Calculations on holes in DyCuW2O8 [P-1] with r2SCAN + spin-orbit coupling (remark: The undoped crystal's own electrons and holes change the coefficient by 10 μV/K or more up to 10¹⁸ per cm³ at 900 K, and the second set's often at heavier doping and lower temperature too. Those values hang on the gap, and on giving electrons and holes the same relaxation time. r2SCAN usually makes a gap too narrow. In the DFT code and without spin-orbit coupling, HSE06 gives these bands a gap of 2.37 eV) yield a Seebeck coefficient α for a doping density of 1e+18/cm³ at 900 K of 483 μV K⁻¹, a Seebeck coefficient α for a doping density of 1e+19/cm³ at 900 K of 581 μV K⁻¹, a Seebeck coefficient α for a doping density of 1e+20/cm³ at 900 K of 386 μV K⁻¹ and a Seebeck coefficient α for a doping density of 1e+21/cm³ at 900 K of 188 μV K⁻¹.

With r2SCAN + spin-orbit coupling, we obtain for electrons in LiSr3TaO6 [R-3c] a Seebeck coefficient α for a doping density of 1e+18/cm³ at 900 K of -750 μV K⁻¹, a Seebeck coefficient α for a doping density of 1e+19/cm³ at 900 K of -552 μV K⁻¹, a Seebeck coefficient α for a doping density of 1e+20/cm³ at 900 K of -354 μV K⁻¹ and a Seebeck coefficient α for a doping density of 1e+21/cm³ at 900 K of -156 μV K⁻¹.

With r2SCAN + spin-orbit coupling, we obtain for holes in BaSi [Cmcm] (remark: The undoped crystal's own electrons and holes change the coefficient by 10 μV/K or more up to 10²⁰ per cm³ at 300 K, up to 10²⁰ at 600 K and up to 10²¹ at 900 K, and the second set's often at heavier doping and lower temperature too. Those values, of which some even have their sign reversed, hang on the overlap, and on giving electrons and holes the same relaxation time. r2SCAN can close a real gap. HSE06 gives these bands no gap) a Seebeck coefficient α for a doping density of 1e+18/cm³ at 900 K of -7 μV K⁻¹, a Seebeck coefficient α for a doping density of 1e+19/cm³ at 900 K of -6 μV K⁻¹, a Seebeck coefficient α for a doping density of 1e+20/cm³ at 900 K of -3 μV K⁻¹ and a Seebeck coefficient α for a doping density of 1e+21/cm³ at 900 K of 20 μV K⁻¹.

Calculations on electrons in orthorhombic perovskite lead zirconate [Pbam, No. 55] with r2SCAN + spin-orbit coupling yield a Seebeck coefficient α for a doping density of 1e+18/cm³ at 900 K of -566 μV K⁻¹, a Seebeck coefficient α for a doping density of 1e+19/cm³ at 900 K of -370 μV K⁻¹, a Seebeck coefficient α for a doping density of 1e+20/cm³ at 900 K of -194 μV K⁻¹ and a Seebeck coefficient α for a doping density of 1e+21/cm³ at 900 K of -71 μV K⁻¹.

With r2SCAN + spin-orbit coupling, we obtain for electrons in Li3TbBi2 [P-3m1, No. 164] (remark: The undoped crystal's own electrons and holes change the coefficient by 10 μV/K or more up to 10²¹ per cm³ at 300 K, up to 10²¹ at 600 K and up to 10²¹ at 900 K, and the second set's often at heavier doping and lower temperature too. Those values hang on the overlap, and on giving electrons and holes the same relaxation time. r2SCAN can close a real gap. In the DFT code and without spin-orbit coupling, HSE06 gives these bands a gap of 0.02 eV) a Seebeck coefficient α for a doping density of 1e+18/cm³ at 900 K of -25 μV K⁻¹, a Seebeck coefficient α for a doping density of 1e+19/cm³ at 900 K of -27 μV K⁻¹, a Seebeck coefficient α for a doping density of 1e+20/cm³ at 900 K of -40 μV K⁻¹ and a Seebeck coefficient α for a doping density of 1e+21/cm³ at 900 K of -84 μV K⁻¹.

Calculations on holes in PrAuSn [P63mc, No. 186] with hybrid DFT (HSE06) yield a Seebeck coefficient α for a doping density of 1e+18/cm³ at 900 K of -16 μV K⁻¹, a Seebeck coefficient α for a doping density of 1e+19/cm³ at 900 K of -15 μV K⁻¹ and a Seebeck coefficient α for a doping density of 1e+20/cm³ at 900 K of -5 μV K⁻¹.

With HSE06 + spin-orbit coupling, we obtain for holes in 21R-silicon carbide [R3m, No. 160] a Seebeck coefficient α for a doping density of 1e+21/cm³ at 900 K of 161 μV K⁻¹.

Calculations on electrons in CaB2O4 (calcium metaborate) [Pbcn, No. 60] with r2SCAN + spin-orbit coupling yield a Seebeck coefficient α for a doping density of 1e+18/cm³ at 900 K of -558 μV K⁻¹, a Seebeck coefficient α for a doping density of 1e+19/cm³ at 900 K of -361 μV K⁻¹ and a Seebeck coefficient α for a doping density of 1e+20/cm³ at 900 K of -176 μV K⁻¹.

With r2SCAN + spin-orbit coupling, we obtain for electrons in Ag3BiCd2O6 [C2/m, No. 12] (remark: The undoped crystal's own electrons and holes change the coefficient by 10 μV/K or more up to 10¹⁹ per cm³ at 300 K, up to 10²⁰ at 600 K and up to 10²⁰ at 900 K, and the second set's often at heavier doping and lower temperature too. Those values, of which some even have their sign reversed, hang on the overlap, and on giving electrons and holes the same relaxation time. r2SCAN can close a real gap. HSE06 gives these bands a gap of 0.76 eV) a Seebeck coefficient α for a doping density of 1e+18/cm³ at 900 K of -12 μV K⁻¹, a Seebeck coefficient α for a doping density of 1e+19/cm³ at 900 K of -15 μV K⁻¹ and a Seebeck coefficient α for a doping density of 1e+20/cm³ at 900 K of -39 μV K⁻¹.

With HSE06 + spin-orbit coupling, we obtain for electrons in Y4Te3Se2S2 [C2/m, No. 12] a Seebeck coefficient α for a doping density of 1e+18/cm³ at 900 K of -697 μV K⁻¹, a Seebeck coefficient α for a doping density of 1e+19/cm³ at 900 K of -500 μV K⁻¹, a Seebeck coefficient α for a doping density of 1e+20/cm³ at 900 K of -306 μV K⁻¹ and a Seebeck coefficient α for a doping density of 1e+21/cm³ at 900 K of -122 μV K⁻¹.

Calculations on electrons in Bi2Te2Se [P21/m, No. 11] with HSE06 + spin-orbit coupling yield a Seebeck coefficient α for a doping density of 1e+18/cm³ at 900 K of -141 μV K⁻¹, a Seebeck coefficient α for a doping density of 1e+19/cm³ at 900 K of -151 μV K⁻¹, a Seebeck coefficient α for a doping density of 1e+20/cm³ at 900 K of -190 μV K⁻¹ and a Seebeck coefficient α for a doping density of 1e+21/cm³ at 900 K of -73 μV K⁻¹.

Calculations on electrons in wurtsalt ZnZrN2 with HSE06 + spin-orbit coupling yield a Seebeck coefficient α for a doping density of 1e+18/cm³ at 900 K of -838 μV K⁻¹, a Seebeck coefficient α for a doping density of 1e+19/cm³ at 900 K of -640 μV K⁻¹, a Seebeck coefficient α for a doping density of 1e+20/cm³ at 900 K of -441 μV K⁻¹ and a Seebeck coefficient α for a doping density of 1e+21/cm³ at 900 K of -243 μV K⁻¹.